- chalcopyrite ZnSnP2, mobile electrons: r²SCAN+SOC S (300 K, doping 1e+18 cm⁻³) -216 μV/K, S (300 K, doping 1e+19 cm⁻³) -113 μV/K, S (300 K, doping 1e+20 cm⁻³) -106 μV/K, S (300 K, doping 1e+21 cm⁻³) -54 μV/K
- Ba2SiTe4 (P2_1/m), p-type transport: r²SCAN+SOC S (300 K, doping 1e+18 cm⁻³) 446 μV/K, S (300 K, doping 1e+19 cm⁻³) 255 μV/K, S (300 K, doping 1e+20 cm⁻³) 105 μV/K, S (300 K, doping 1e+21 cm⁻³) 23 μV/K
- BaLaAgTeS2 (Cmcm), p-type transport: r²SCAN+SOC S (300 K, doping 1e+18 cm⁻³) 546 μV/K, S (300 K, doping 1e+19 cm⁻³) 348 μV/K, S (300 K, doping 1e+20 cm⁻³) 155 μV/K, S (300 K, doping 1e+21 cm⁻³) 26 μV/K
- Ag2SnTe3 (Cmc2_1), p-type transport: r²SCAN+SOC (remark: The undoped crystal's own electrons and holes change the coefficient by 10 μV/K or more up to 10¹⁸ per cm³ at 300 K, up to 10¹⁹ at 600 K and up to 10²⁰ at 900 K, and the second set's often at heavier doping and lower temperature too. Those values, of which some even have their sign reversed, hang on the gap, and on giving electrons and holes the same relaxation time. r2SCAN usually makes a gap too narrow. HSE06 gives these bands a gap of 0.38 eV) S (300 K, doping 1e+18 cm⁻³) 100 μV/K, S (300 K, doping 1e+19 cm⁻³) 223 μV/K, S (300 K, doping 1e+20 cm⁻³) 104 μV/K, S (300 K, doping 1e+21 cm⁻³) 37 μV/K
- C3H8CaNO7P (P2_1), mobile electrons: HSE06+SOC S (300 K, doping 1e+18 cm⁻³) -634 μV/K, S (300 K, doping 1e+19 cm⁻³) -436 μV/K, S (300 K, doping 1e+20 cm⁻³) -242 μV/K, S (300 K, doping 1e+21 cm⁻³) -80 μV/K
- CsMgH3 (R-3m), mobile electrons: HSE06+SOC S (300 K, doping 1e+18 cm⁻³) -369 μV/K, S (300 K, doping 1e+19 cm⁻³) -182 μV/K, S (300 K, doping 1e+20 cm⁻³) -53 μV/K
- KErS2 (R-3m), p-type transport: r²SCAN+SOC S (300 K, doping 1e+18 cm⁻³) 495 μV/K, S (300 K, doping 1e+19 cm⁻³) 303 μV/K, S (300 K, doping 1e+20 cm⁻³) 151 μV/K, S (300 K, doping 1e+21 cm⁻³) 47 μV/K
- RbMgBO3 (P2_13), p-type transport: HSE06+SOC (remark: The holes are so heavy that they may hop rather than move in bands, which the calculation assumes) S (300 K, doping 1e+18 cm⁻³) 791 μV/K, S (300 K, doping 1e+19 cm⁻³) 593 μV/K, S (300 K, doping 1e+20 cm⁻³) 394 μV/K, S (300 K, doping 1e+21 cm⁻³) 191 μV/K